Calculated properties

| formula | system | method | remark | bond-averaged Cl-In ICOHP for added Cl atoms with In coordination number 1 [eV] | mean ICOBI per Cl–In bond, added Cl with 1 In neighbours |
|---|---|---|---|---|---|
| pristine InP(110) after adsorption of 8.2 HCl/nm² | 1.47 nm^2 surface supercell | r2SCAN+rVV10 | a rebuilt layer, which a real surface needn't reach; from a provisional projection | -5.48 | 0.81 |